Within DFT (PBEsol), Al3 Co4 Ti1 [Im-3m, #229] (remark: doubtful) is found to have an energy of mixing from TiCo and AlCo in the Pm-3m structure of -35.25 meV/atom.